Simulation summary

| Compound | Space group | System | Functional | Remark | Result | measured |
|---|---|---|---|---|---|---|
| dibismuth triselenide | P31c, #159 | -1% biaxial strain in the (10-10) plane | PBEsol+D3(BJ) | - | calculated minimum direct band gap 0.595 eV | unstrained Bi2Se3 (tetradymite, R-3m): band gap = 0.27 eV (298 K) |
| 4H-germanium carbide | - | - | r²SCAN+D3(BJ)-ATM | - | me* 0.36 mₑ | - |
| Ti2ZrHfS4Se4 | C2/m, #12 | at 3 GPa | PET-MAD-S 1.6+D3(BJ) (machine-learned potential) | - | V/N 20.6 Å³ per atom | - |
| AuPd | Imma, #74 | - | DFT (PBEsol) | doubtful: the k-mesh, or the interpolation on it, may be too coarse | electronic DOS in a window of about ±0.4 eV centered on the Fermi energy 0.878 states/eV per atom | - |
| Si3GeC6 | Cm, #8 | +2.4% uniaxial strain along [100] | mTASK | - | strong-absorption onset (α = 10 μm⁻¹) 4.194 eV; reflectivity at 589 nm 21.29 %; n(589 nm) 2.713; optical extinction coefficient at a wavelength of 589 nm 0.019; n(193 nm) 3.458; optical extinction coefficient at a wavelength of 193 nm 1.021 | - |
| PtNiRu4Ta2 | P4/mmm, #123 | - | hybrid DFT (HSE06) | - | calculated band gap 0.00 eV | - |
| TlRhVLi | F-43m, #216 | on the lattice of LiTaRhTl | DFT (r2SCAN) | - | harmonic mean of the directional hole effective masses 0.398 mₑ; Voigt–Reuss–Hill shear modulus 22.51 GPa; Hill-averaged Young's modulus 63.01 GPa; C11 131.8 GPa; C12 91.38 GPa | - |
| C4S6 | P21/c, #14 | -2% biaxial strain in the (010) plane | r²SCAN+D3(BJ) | - | me* 1.64 mₑ | - |
| C4H5BrN2O | P-1, #2 | -1% biaxial strain in the (001) plane | rVV10 | doubtful | me* 3.60 mₑ | - |
| SnTiHfS6 | Cm, #8 | - | rev-vdW-DF2 | doubtful | me* 0.75 mₑ | - |
| ZnMg3Cd4S2Te6 | Cm, #8 | +1.5% shear strain between [010] and [100] | DFT (r2SCAN) | - | average nearest-neighbor distance 2.670 Å; minimum distance from Mg to its nearest neighbors 2.607 Å; maximum first-shell Mg–neighbour separation r_max 2.824 Å | - |
| PbAg8 | I4/mmm, #139 | - | r²SCAN+SOC | - | E_f 0.04 eV/atom | - |